Simulation summary

| Crystal | Space group | Case | Method | Remark | Result |
|---|---|---|---|---|---|
| [Zn(NH3)3(H2O)3]2+ in water | - | singlet with a distorted octahedral ligand arrangement | B3LYP-D4/C-PCM with no outer waters | - | d(Zn–NH3) 2.119 angstrom; Zn–OH2 bond length 2.257 angstrom |
| indium on the nitrogen site in freestanding monolayer h-BN | - | - | dielectric-dependent range-separated hybrid r2SCAN | a further charge may be stable | most stable charge state for E_F at midgap 0.00 e; q_max (stable charge states) 1 e; most negative stable charge state -1 e |
| amorphous indium gallium oxide with an atomic In:Ga ratio of 1:1 | - | In atom (neighbours O at 2.10, 2.16, 2.20, 2.22 and 2.57 Å; H at 1.91 Å; nearest metal In at 3.22 Å; 1.91 Å from the defect) at an O vacancy holding one H (charge +1; as H on metal; the missing O was bonded to 4 In; nearest metals In at 2.2 Å, In at 2.3 Å, In at 2.4 Å, In at 2.5 Å and In at 3.7 Å) | LAK ΔSCF on r2SCAN geometries | not checked against measurements; a learned potential made the glass; without the cell's charged background, about 0.2 eV higher per unit of positive charge | In 3d core-level shift (CLS) from the mean In binding energy in the pristine film 0.07 eV |
| gas-phase dissociation WO2(OH)(OtBu)⁺ → WO2(OH)⁺ + OtBu | - | - | ωB97M-V//ωB97X-D3(BJ) | not checked against measurements | D(0 K) 4.09 eV |
| +2 charge state of a peroxide created by self-trapping of holes in a-In-Ga-O (In-to-Ga ratio of 1 to 2) | - | localized within a few Å of an O site at the valence band maximum, originally coordinated by one Ga (1.95 Å) and two In (2.14, 2.23 Å) | HISS | a learned potential made the glass; not checked against measurements, and a related check on crystals missed; a single hole may be bound too weakly; one site in one model | effective correlation energy U -0.56 eV |
| the gas-phase dissociative electron attachment e⁻ + ZrCl(OMe)3 → ZrCl(OMe)2⁻ + OCH3 | - | - | ωB97M-V//ωB97X-D3(BJ) | not checked against measurements | minimum energy thermochemically required for the reaction at 0 K 4.28 eV |
| hexafluorobutadiene adsorbed on θ-TaN(0001), with a full layer of NH in the places of the next N | - | associative (non-dissociative) adsorption at 1.12 nm⁻² | r2SCAN+rVV10 | an idealized termination | nearest nonbonded approach of adsorbate C to surface H 2.62 angstrom |
| InGaZnO4 in the amorphous state | - | Ga atom (bonded to 4 O; 2.85 Å from the defect) at an O vacancy holding one H (charge +1; as H on metal; the missing O was bonded to 2 Ga and 1 Zn; nearest metals Ga at 1.8 Å, Zn at 2.0 Å, Ga at 2.8 Å, Zn at 3.2 Å and In at 3.3 Å) | HSE06 on r2SCAN geometries | such values missed their lab check; a learned potential made the glass | ⁷¹Ga quadrupolar coupling constant C_Q -24.9 MHz |
| breaking of the Si-O bond in a cluster model of SiO2, Si(OSiH3)2(OH)-OSiH3, on reaction with H2PO4⁻ in the aqueous phase | - | 3 additional explicit water molecules, 1 M etchant, associative mechanism | ωB97M-V/SMD//B3LYP-D4 | this method missed its lab check | contribution of the gas-phase electronic energy to Δ‡G at T = 25 °C -133.1 kJ/mol; continuum solvation component of the Gibbs free energy barrier at 25 °C 121.3 kJ/mol; ΔZPE‡ at 25 °C 4.4 kJ/mol; thermal correction to ΔH‡ at 25 °C (ZPE not included) -4.9 kJ/mol; entropic contribution (−TΔS‡) to the Gibbs free energy of activation at 25 °C 70.4 kJ/mol |
| gallium monophosphide | - | Ga vacancy (VGa), charge -2, spin 1/2, about C3v symmetry, nucleus: P with 3 Ga at 2.35 to 2.36 Å, with the most spin | r2SCAN on HSE06 geometries | - | Voronoi spin population of the atom 0.579 electrons |
| Al–N(CH3)2 bond cleavage in Al(N(CH3)2)2Cl* giving Al(N(CH3)2)Cl* + N(CH3)2* on the Al termination of Al3Ti(110) | - | - | optB88-vdW//rev-vdW-DF2 | this method puts whole depositions too far uphill | ΔE_rxn (species adsorbed separately) 0.07 eV |
| Cl atom transfer from adsorbed AlCl3F to the Al-terminated Al3Ta(110) surface, leaving AlCl2F* | - | - | harmonic transition-state theory on optB88-vdW//rev-vdW-DF2 | the same calculation in rev-vdW-DF2 missed its lab check on barriers | base-10 logarithm of the forward reaction rate constant in s⁻¹ at 200 °C 12.3; base-10 logarithm of the forward reaction rate constant in s⁻¹ at 300 °C 12.4; base-10 logarithm of the forward reaction rate constant in s⁻¹ at 400 °C 12.4; log10(k_rev/s⁻¹) at 300 °C, per site at unit coverages 10.7 |
| R-stacked bilayer MoSe2 sliding from the AbA BcB to the AbA CaC configuration | - | vertical pressure P_z = 2 GPa, site labels in bottom-up order, uppercase anions | optB86b-vdW | not checked against measurements; sensitive to the choice of valence shells | energy barrier for interlayer sliding 30.17 meV per unit cell; E_barrier/A for interlayer sliding 3.216 meV/Å^2; maximum interlayer shear stress 852 MPa |
| baddeleyite-type hafnium(IV) oxide | - | Au interstitial (Au(i)), μ_tot(q = 0) = 1 μB, μ_tot(q = -1) = 0 μB | HSE06 hybrid DFT | one charge is never the lowest (negative U); the host also self-traps holes; such energies were too low in their lab check | vertical emission energy for radiative capture of a hole by the defect in charge state -1 1.96 eV; vertical photoionization energy for hole emission from charge state 0 4.77 eV |
| formation of the CrH⁺/H⁻ ion pair in electron collisions with free CrH2 molecules | - | - | r2SCAN-D4//ωB97X-D3(BJ) | not checked against measurements | minimum energy thermochemically required for the reaction at 0 K 9.32 eV |
| gaseous RhH(CO)2 | - | name: dicarbonylhydridorhodium | ωB97M-V//ωB97X-D3(BJ) | - | energy change of the cation on relaxation from the neutral geometry -0.29 eV; change in anion energy upon geometry optimization from the neutral structure -0.19 eV |
| vacant Rh site on the (100) surface of B20-phase RhSi with mixed Rh/Si termination | - | lowest-energy termination, no surface reconstruction | DFT (PBEsol) | not checked against measurements | ΔE_f^eff vs. stoichiometric bulk at 300 °C 1.11 eV |
| C2H2* → CHC* + H* on Ir(211) | - | - | harmonic transition-state theory on r2SCAN+rVV10//rev-vdW-DF2 | the same calculation in rev-vdW-DF2 missed its lab check on barriers | base-10 logarithm of the forward reaction rate constant in s⁻¹ at 200 °C 9.4; base-10 logarithm of the forward reaction rate constant in s⁻¹ at 300 °C 10.1; base-10 logarithm of the forward reaction rate constant in s⁻¹ at 400 °C 10.6; log10(k_rev/s⁻¹) at 300 °C, per site at unit coverages 5.0; log10 γ at 300 °C, γ = reaction probability per gas-surface collision 0.0 |
| the reaction Cu(Cp)* + H* → Cu* + CpH* on Al-terminated θ-CuAl2(001) | - | - | optB88-vdW//rev-vdW-DF2 | this method puts whole depositions too far uphill; the surface itself rearranges | ΔE_rxn (species adsorbed separately) -0.35 eV |
| ruthenium monosilicide | Pm-3m | silicon atoms randomly occupying ruthenium lattice sites, mean over directions with stationary atoms, defect-to-lattice-site ratio 2.8:100, or 6% of the ruthenium positions | LDA + Kubo-Greenwood on PBEsol geometries | not checked against measurements; the extrapolation to zero broadening is over 20% unsure | electrical resistivity in the T → 0 limit 22.2 μΩ·cm; residual resistivity per unit defect concentration 7.8 μΩ cm per % of sites |
| AlN in the B4 (wurtzite) structure | - | film orientation (0001), biaxial strain +1%, switching path: uniform, via layered hexagonal | DFT (PBEsol) | not checked against measurements | polarisation switching barrier 321.0 meV per formula unit |
| alpha-quartz SiO2 | P3221 | interstitial Ir, net spin 0 μB at charge +3 and 1 μB at charge +2, in a metastable form at charge +2 | r2SCAN meta-GGA | an unsure charge correction; one charge would lose its carrier to a band; this method missed its lab check | triple donor level (3+/2+) above E_v -0.49 eV; triple donor level (3+/2+) below E_c 7.10 eV |
| gas-phase dissociation GaCl2(dmae) → GaCl(dmae) + Cl | - | dmae: 2-dimethylaminoethoxo | B2GP-PLYP-D3(BJ)//ωB97X-D3(BJ) | not checked against measurements | dissociation energy at 0 K 4.57 eV |
| amorphous mixed oxide of indium, gallium and zinc in the atomic proportions 2:2:1 | - | Ga atom (bonded to 4 O at 1.84 to 1.88 Å), pristine, quenched model 6 | r2SCAN with semicore states | such values missed their lab check; a learned potential made the glass | ⁷¹Ga quadrupolar coupling constant C_Q 17.0 MHz |
| diamond cubic Si | Fd-3m | Pt on Si's site next to interstitial O, charge -1, spin 1/2, about Cs symmetry, nucleus: Pt with 4 Si at 2.29 to 2.34 Å, part of the defect and with the most spin | r2SCAN on HSE06 geometries | transition-metal guests' couplings missed their lab check; sensitive to the k-mesh; much of the isotropic part may be the PAW potential's error; rough, as it's sensitive to the k-mesh; the orbital term is left out, and may be large; in a test radical the isotropic part was over 25% off the all-electron value | average of the three principal values of the ¹⁹⁵Pt hyperfine tensor -469 MHz |
| polar orthorhombic (Pca21) Hf0.5Zr0.5O2 with Sc on 18.8% of the cation sites and compensating vacancies on 4.69% of the O sites | - | relaxed lattice parameters and positions (zero stress), one Hf13Zr13Sc6O61 SQS, no configurational averaging | r2SCAN meta-GGA | not checked against measurements; the polar phase is strongly distorted; a more distorted form of the stress-free polar phase is lower; uncertain, as one strain is very soft | K_VRH 191 GPa; shear modulus G (VRH) 81 GPa |
| interstitial molecular O2 in amorphous In-Ga-Zn-O with In:Ga:Zn of 2:3:1 | - | cavity-adjacent position occupied in the 0 charge state by spin-triplet O2, both O atoms uncoordinated by metal | r2SCAN meta-GGA | a learned potential made the glass; not checked against measurements, and a related check on crystals missed; one site in one model | acceptor level (0/-) below E_c 0.56 eV |
| gas-phase reaction AlMe2Cl(CO) → AlMe2Cl + CO | - | - | a collision-limit estimate on CCSD(T)//PBE0-D3(BJ) | not checked against measurements; at the collision or kT/h limit | log10(k∞,max/s⁻¹) at 200 °C 13.0 |
| TiN(111)/Hf0.5Zr0.5O2 (orthorhombic)/TiN(111) + 5.6 O/nm² | - | Hf atom (bonded to 7 O at 2.05 to 2.82 Å; 3.0 Å into the orthorhombic Hf0.5Zr0.5O2 from the electrode's outer plane that the polarization points towards) in a stack | r2SCAN meta-GGA | one small model of the interface; the oxide has a head-to-head domain wall | hafnium net charge from Bader partitioning of the ground-state density 2.52 e; number of electrons gained by the core-ionized atom in bands within ~1 eV of E_F 0.67 |
| bare W(110) | - | reaction [C4H7O]* + Ru(EtCp)2 → EtCp* + [C4H7O]Ru(EtCp)* (Ru(EtCp)2 = bis(ethylcyclopentadienyl)ruthenium) at a full inhibitor layer of butanal (bound by butanal → C4H7O* + ½ H2; 4.0 per nm²), 1.48 nm² cell, gas at 10 Pa | transition-state theory on optB88-vdW//r2SCAN+rVV10 | not checked against measurements; from a constrained structure, not a true saddle; the final products' energy is unknown; with estimated vibrations | log10(net TOF / s⁻¹) at 150 °C, without competing reactions -56.9; log10(net TOF / s⁻¹) at 250 °C, without competing reactions -46.4; log10(net TOF / s⁻¹) at 350 °C, without competing reactions -39.2 |
| HfO2:C (Pca2₁, C on 6.25% of cation sites) | - | relaxed lattice parameters and positions (zero stress), one Hf30C2O64 SQS, no configurational averaging | r2SCAN+rVV10 | - | C effective coordination number 3.0; average bond length of C 1.289 angstrom; Hf effective coordination number 6.6; average bond length of Hf 2.126 angstrom; O effective coordination number 3.1; average bond length of O 2.043 angstrom |
| MoO2(C2H5)Br(a) → MoO2Br(a) + C2H5(a) on the molybdenum (110) surface | - | - | rev-vdW-DF2 | this method puts whole depositions too far uphill | ΔE_rxn (species adsorbed separately) -0.23 eV |